Calculated properties

BaMnO₆PbTc (F4̄3m, no. 216); SCAN; energy of formation -2.03 eV per atom
ordered Ge₀.₅Si₀.₅As (Cm, no. 8); DFT (r2SCAN); energy of formation -0.05 eV per atom
MnCoSi4 (Cmce); DFT (r2SCAN); energy of formation -0.30 eV per atom
ScSb3Te6 (C2/m); HSE06+D3; energy of formation -0.43 eV per atom
Mo₂RuTiU₈ (Pmmm, no. 47); DFT (LDA); energy of formation -0.07 eV per atom
CeIN (P4/nmm, no. 129); r²SCAN+rVV10; energy of formation -1.79 eV per atom
Bi₆O₁₂Te (P1̄, no. 2); DFT (r2SCAN); energy of formation -1.28 eV per atom
Ag2CdSiTe4 (Pmn21); DFT (r2SCAN); energy of formation -0.23 eV per atom
P₂S₃Se₃Sn (R3, no. 146); r²SCAN+rVV10; energy of formation -0.30 eV per atom
C₂TiW (P6₃/mmc, no. 194); DFT-PBEsol; energy of formation -0.60 eV per atom
Cs₄Ga₂HgSiTe₈ (Cc, no. 9); DFT (r2SCAN); energy of formation -0.79 eV per atom
CrTaO₄ (chromium tantalate) (P2/c, no. 13); DFT (r2SCAN); energy of formation -2.84 eV per atom
CP₃Ti₄ (P3̄m1, no. 164); DFT (r2SCAN); energy of formation -1.18 eV per atom
BaF₂O₃W (Ama2, no. 40); hybrid DFT (HSE06); energy of formation -2.92 eV per atom
Bi₂Cs₃NbO₁₂V₂ (Cc, no. 9); DFT (r2SCAN); energy of formation -2.27 eV per atom
Sc2Ti2O7 (Cm); DFT (r2SCAN); energy of formation -3.53 eV per atom